Compound  System  Functional  Wiberg bond index of the Ti–N bond to the leaving group  IAO partial charge of the central Ti [e]  net atomic charge of the leaving N from IAO population analysis [e]
the second transition state in the aqueous cleavage of the Ti-N bond of TiF3-NH2 (a cluster model of the oxidised surface of a nitride of Ti) by HF2⁻  3 further explicit waters, etchant at 1 mol/L, a path on which the metal first binds the new group; at this point: Ti-N breaks  ωB97M-V/SMD//B3LYP-D4  0.08  1.62  -0.85